DFT results

compound	space group	case	functional	minimum optical phonon frequency ω_min at the Γ point (imaginary modes negative) [cm⁻¹]
InPd₂F₈	C2/m	uniaxially strained by +0.5% along [010]	PET-MAD-S 1.6 (machine-learned potential)	69.26